With r²SCAN, we obtain for NbNi [#166] (NSP calculation) an E_f of -0.20 eV/atom. Measurements on NbNi (phase not stated) find a formation enthalpy of -45.2 kJ/mol.
Calculations on AgTaSb2Te6 [#2] (NSP calculation) with r²SCAN+rVV10 yield an E_f of -0.17 eV/atom.
With GGA-PBEsol, we obtain for Fe2BNS2 [#28] an E_f of -0.75 eV/atom.
With r²SCAN+rVV10, we obtain for InTe2 [#1] an E_f of -0.33 eV/atom.
Calculations on MgMnO2 [#141] with r²SCAN+U yield an E_f of -2.48 eV/atom.
Calculations on Mn4AgAl3 [P4/mmm] with GGA-PBEsol yield an E_f of -0.21 eV/atom.
With r²SCAN, we obtain for SrNiC [Cm] an E_f of -0.05 eV/atom.
With r²SCAN, we obtain for BiInO3 [#36] an E_f of -1.51 eV/atom.
Calculations on Ti2VTeSe4 [#1] with r²SCAN+rVV10 yield an E_f of -1.16 eV/atom.
Calculations on Nb2VS9 [#11] with r²SCAN+rVV10 yield an E_f of -0.91 eV/atom.
With r²SCAN, we obtain for Y3NiHfN5 [#14] an E_f of -1.63 eV/atom.
Calculations on Li3ScNi2 [Pm] with r²SCAN yield an E_f of -0.14 eV/atom.